DFT results

Compound & Symmetry & Case & Functional & Minimum interatomic distance r$_{min}$ for Sb-Sb pairs [angstrom] & Closest Sb···Si contact [angstrom] & Closest Sb···Ni contact [angstrom] & Minimum interatomic distance r$_{min}$ for Si-Si pairs [angstrom] & Closest Si···Ni contact [angstrom] & Minimum interatomic distance r$_{min}$ for Ni-Ni pairs [angstrom] \\
\hline
nickel monosilicide & Pnma & antimony atoms randomly occupying silicon lattice sites, concentration 6% on the silicon sublattice, 3.1 per 100 sites overall & GGA-PBEsol & 2.97 & 2.70 & 2.37 & 2.60 & 2.22 & 2.48 \\